Computed values

compound	symmetry	system	theory	result
K2Ge2CS	P3m1	(11-20) surface, 3.5 Å film	DFT (PBE)	average distance from each atom to its closest neighbor 2.410 Å; distance between the top and bottom atomic planes of the slab 3.613 Å; minimum interatomic distance 1.848 Å
CSi(100) slab	Pmma	9.0 Å film	DFT (r2SCAN)	average distance from each atom to its closest neighbor 1.766 Å; distance between the top and bottom atomic planes of the slab 7.792 Å; minimum interatomic distance 1.545 Å
Fe2Ni3	-	(100) film, about 7 Å thick ({211} on the underlying cubic axes), with Pt for the outermost Ni	DFT (PBE)	average distance from each atom to its closest neighbor 2.474 Å; z_max − z_min of the atomic positions 6.711 Å; substituent–host NN distance in the slab 2.587 Å
ordered PbSe0.5Te0.5(11-20) slab	R-3m	4.5 Å film	DFT (PBE)	average distance from each atom to its closest neighbor 2.906 Å; distance between the top and bottom atomic planes of the slab 2.391 Å; minimum interatomic distance 2.854 Å
BiCuOTe(100) slab	P4/nmm	10.0 Å film	DFT (PBEsol)	average distance from each atom to its closest neighbor 2.363 Å; distance between the top and bottom atomic planes of the slab 8.385 Å; minimum interatomic distance 2.139 Å
B20 CoSi(001) slab	-	8.9 Å film	DFT (PBE)	average distance from each atom to its closest neighbor 2.310 Å; distance between the top and bottom atomic planes of the slab 7.343 Å; minimum interatomic distance 2.289 Å
TiNbO4 (titanium niobium oxide)	P-42_1m	(100) slab, 9.4 Å film	DFT-LDA	average distance from each atom to its closest neighbor 1.875 Å; distance between the top and bottom atomic planes of the slab 8.978 Å; minimum interatomic distance 1.804 Å
ZrTiSeS2O3	-	sheet	DFT (PBEsol)	average distance from each atom to its closest neighbor 1.981 Å; z_max − z_min of the atomic positions 5.997 Å; a-axis lattice constant 3.293 Å; unit-cell edge length b 4.806 Å; avg. NN distance (S) 2.114 Å; avg. NN distance (O) 1.882 Å
AsCd2PSe6	R3	2D form, 2 layers	rVV10	average distance from each atom to its closest neighbor 2.412 Å; z_max − z_min of the atomic positions 10.41 Å; average layer spacing d_avg 6.742 Å
L12 TiZn3(111) slab	Pm-3m	8.9 Å film	DFT (PBEsol)	average distance from each atom to its closest neighbor 2.614 Å; distance between the top and bottom atomic planes of the slab 6.831 Å; minimum interatomic distance 2.597 Å
CuSnO2 (copper tin oxide)	P4mm	2D form, 2 layers	PBE+D3(BJ)	average distance from each atom to its closest neighbor 2.025 Å; z_max − z_min of the atomic positions 5.881 Å; average layer spacing d_avg 4.328 Å
LaRu2P2 (lanthanum ruthenium phosphide)	I4/mmm	(101) slab, 11.4 Å film	DFT (PBE)	average distance from each atom to its closest neighbor 2.469 Å; distance between the top and bottom atomic planes of the slab 10.24 Å; minimum interatomic distance 2.280 Å
6H-SZn(10-10) slab	P6_3mc	7.8 Å film	DFT (PBE)	average distance from each atom to its closest neighbor 2.237 Å; distance between the top and bottom atomic planes of the slab 7.167 Å; minimum interatomic distance 2.097 Å
TaP (tantalum phosphide)	P-6m2	(11-20) slab, 8.2 Å film	DFT (PBEsol)	average distance from each atom to its closest neighbor 2.478 Å; distance between the top and bottom atomic planes of the slab 6.690 Å; minimum interatomic distance 2.450 Å
BiSb3Se3Te3	Pm	2D form, 3 layers	PBE+D3(BJ)	average distance from each atom to its closest neighbor 2.932 Å; z_max − z_min of the atomic positions 26.84 Å; average layer spacing d_avg 9.760 Å
HfZr2N3 (hafnium zirconium nitride)	P-3m1	(10-10) slab, 8.3 Å film	DFT (PBEsol)	average distance from each atom to its closest neighbor 2.140 Å; distance between the top and bottom atomic planes of the slab 7.032 Å; minimum interatomic distance 2.021 Å
NbReSi4 (niobium rhenium silicide)	C2/m	(100) slab, 15.8 Å film	DFT (PBE)	average distance from each atom to its closest neighbor 2.547 Å; distance between the top and bottom atomic planes of the slab 14.80 Å; minimum interatomic distance 2.406 Å
Si5C3Ge2	C2	(100) surface, 15.3 Å film	DFT (PBEsol)	average distance from each atom to its closest neighbor 2.014 Å; distance between the top and bottom atomic planes of the slab 15.15 Å; minimum interatomic distance 1.863 Å
TaNb3S8	Cmmm	(100) surface, 12.7 Å film	DFT (PBEsol)	average distance from each atom to its closest neighbor 2.372 Å; distance between the top and bottom atomic planes of the slab 12.03 Å; minimum interatomic distance 2.293 Å
ZnSnN2 (zinc tin nitride)	R3m	(11-20) slab, 10.2 Å film	DFT (PBE)	average distance from each atom to its closest neighbor 2.016 Å; distance between the top and bottom atomic planes of the slab 8.679 Å; minimum interatomic distance 1.938 Å
Ni(001) slab	-	8.8 Å film	DFT (PBE)	average distance from each atom to its closest neighbor 2.451 Å; distance between the top and bottom atomic planes of the slab 6.935 Å; minimum interatomic distance 2.441 Å
Ta5NbN6 (tantalum niobium nitride)	P-62m	(10-10) slab, 13.5 Å film	DFT (PBEsol)	average distance from each atom to its closest neighbor 2.043 Å; distance between the top and bottom atomic planes of the slab 12.57 Å; minimum interatomic distance 1.954 Å
HfCoSi (hafnium cobalt silicide)	-	slab model of the (110) surface, about 8 Å thick (on the ordered crystal's own axes), with Pt for the outermost Co	DFT (PBE)	average distance from each atom to its closest neighbor 2.421 Å; z_max − z_min of the atomic positions 6.290 Å; substituent–host NN distance in the slab 2.449 Å
PbZnO2 (lead zinc oxide)	P4mm	2D form, 3 layers	r2SCAN+rVV10	average distance from each atom to its closest neighbor 2.080 Å; z_max − z_min of the atomic positions 10.38 Å; average layer spacing d_avg 4.377 Å
Co	Fm-3m	(111) surface, 16.0 Å film	DFT (PBEsol)	average distance from each atom to its closest neighbor 2.415 Å; distance between the top and bottom atomic planes of the slab 13.93 Å; minimum interatomic distance 2.398 Å
VN (vanadium nitride)	P6_3/mmc	(10-10) slab, 7.1 Å film	DFT (PBE)	average distance from each atom to its closest neighbor 2.007 Å; distance between the top and bottom atomic planes of the slab 5.996 Å; minimum interatomic distance 1.972 Å
Cs(0001) slab	P6_3/mmc	4.4 Å film	DFT (PBE)	average distance from each atom to its closest neighbor 5.552 Å; distance between the top and bottom atomic planes of the slab 0.000 Å; minimum interatomic distance 5.552 Å
Ca2N	R-3m	(11-20) surface, 3.6 Å film	DFT (r2SCAN)	average distance from each atom to its closest neighbor 2.200 Å; distance between the top and bottom atomic planes of the slab 1.889 Å; minimum interatomic distance 2.200 Å
CSnZr2 MAX phase(11-20) slab	-	5.1 Å film	DFT (PBE)	average distance from each atom to its closest neighbor 2.401 Å; distance between the top and bottom atomic planes of the slab 3.216 Å; minimum interatomic distance 2.161 Å
Ca2GaSb (calcium gallium antimonide)	Amm2	(010) slab, 9.2 Å film	DFT (PBEsol)	average distance from each atom to its closest neighbor 2.924 Å; distance between the top and bottom atomic planes of the slab 6.946 Å; minimum interatomic distance 2.708 Å
δ-Ni3Ta(100) slab	-	4.2 Å film	DFT (PBE)	average distance from each atom to its closest neighbor 2.455 Å; distance between the top and bottom atomic planes of the slab 2.230 Å; minimum interatomic distance 2.452 Å
InTe	P-6m2	sheet, 2 layers	r2SCAN+D3(BJ)	average distance from each atom to its closest neighbor 2.815 Å; z_max − z_min of the atomic positions 14.49 Å; average layer spacing d_avg 8.946 Å